## HF-adsorbed a-InGaZnO₄ (6.0 HF/nm², initially bare surface), surface area of 1.16 nm² per cell
r²SCAN+rVV10 results
remark: a rebuilt layer, which a real surface needn't reach; from a provisional projection; one patch of a glass that a learned potential made
mean ICOHP of the intact back bonds to Ga, In, Zn before the modification (surface O bonded to 1 H of the added atoms): -5.50 eV
mean ICOHP of the intact back bonds to Ga, In, Zn after the modification (surface O bonded to 1 H of the added atoms): -4.22 eV